Calculated properties

compound, symmetry, system, experimental value, method, result
monoclinic sodium iron fluoride (NaFe2F5), "P2_1/m, No. 11", -, -, DFT-PBE, ρ 3.83 g/cm³; formation energy with respect to competing phases 100 meV per atom; energy of cohesion 4.18 eV/atom
orthorhombic NbO2I, "Pnma, No. 62", -, -, DFT-PBE, ρ 4.82 g/cm³; formation energy with respect to competing phases -4 meV per atom; energy of cohesion 5.64 eV/atom
Mg2CdWN4, Pmn21, -, -, DFT-r2SCAN, ρ 6.10 g/cm³; formation energy with respect to competing phases 45 meV per atom; energy of cohesion 4.72 eV/atom
tetragonal barium samarium platinum oxide (BaSm2PtO5), "P4/mbm, No. 127", -, -, DFT-r2SCAN, ρ 8.94 g/cm³; formation energy with respect to competing phases -32 meV per atom
tetragonal Rb-Ca-Bi compound RbCaBi, "P4/nmm, No. 129", -, -, DFT-r2SCAN, ρ 4.30 g/cm³; formation energy with respect to competing phases -94 meV per atom; energy of cohesion 2.60 eV/atom
rock salt RbBr, -, -, "density 3.35 g/cm³ (face-centred cubic), cohesive energy 3.05 eV per atom", r2SCAN+rVV10, ρ 3.42 g/cm³; formation energy with respect to competing phases -312 meV per atom; energy of cohesion 3.14 eV/atom
Hf6Ni7Be16, Fm-3m, -, -, DFT-r2SCAN, ρ 8.33 g/cm³; formation energy with respect to competing phases 7 meV per atom; energy of cohesion 4.93 eV/atom; D(EF) 0.20 per eV per atom
ZnCrF6, R-3, -, -, r2SCAN+U, ρ 4.02 g/cm³; formation energy with respect to competing phases -34 meV per atom
orthorhombic cobalt iron sulfide (Co4Fe3S8), "P222, No. 16", -, -, DFT-r2SCAN, ρ 3.84 g/cm³; formation energy with respect to competing phases 60 meV per atom; energy of cohesion 4.25 eV/atom
ScWRe2B2, P-62m, no spin, -, DFT-r2SCAN, ρ 13.86 g/cm³; energy of cohesion 6.97 eV/atom; D(EF) 0.51 per eV per atom
tetragonal lutetium bismuth oxide (Lu2BiO2), "I4/mmm, No. 139", -, -, DFT-r2SCAN, ρ 10.33 g/cm³; formation energy with respect to competing phases -50 meV per atom; energy of cohesion 6.19 eV/atom; D(EF) 0.11 per eV per atom
orthorhombic iridium sulfide (IrS2), "Pnnm, No. 58", -, "IrS2 (Pnma): density 8.43 g/cm³ (298 K), cohesive energy 4.77 eV per atom", DFT-r2SCAN, ρ 8.52 g/cm³; formation energy with respect to competing phases 108 meV per atom; energy of cohesion 4.76 eV/atom; D(EF) 0.56 per eV per atom
monoclinic Ta-Ni-Pt compound TaNiPt, "P2_1/m, No. 11", -, -, DFT-r2SCAN, ρ 16.40 g/cm³; formation energy with respect to competing phases 22 meV per atom; energy of cohesion 6.66 eV/atom; D(EF) 0.37 per eV per atom
LaScSe3, Pnma, -, -, DFT-r2SCAN, ρ 5.66 g/cm³; formation energy with respect to competing phases 31 meV per atom; energy of cohesion 5.26 eV/atom
orthorhombic NiIBr, "Pnma, No. 62", -, -, r2SCAN+rVV10, ρ 5.79 g/cm³; formation energy with respect to competing phases 51 meV per atom; energy of cohesion 3.08 eV/atom
hexagonal scandium iridium boride (ScIr3B2), "P-62m, No. 189", -, -, DFT-r2SCAN, ρ 13.88 g/cm³; energy of cohesion 6.98 eV/atom; D(EF) 0.14 per eV per atom